Computed values

compound  space group  system  method  mean atomic volume [Å³ per atom]
ordered CdS₀.₅Se₀.₅  P3m1, No. 156  ordered P3m1 structure with 50% unlike-atom pairs  Stillinger-Weber (force field)  26.2
beta-NaFeO2-type MgSiN₂  -  +1% biaxial strain parallel to (010)  PET-OMat-S (machine-learned potential)  11.0
ZnSiN₂  P3m1, No. 156  -  GGA-PBEsol  10.5
O3-Na₃SbNi₂O₆  -  -  PBE+U  11.2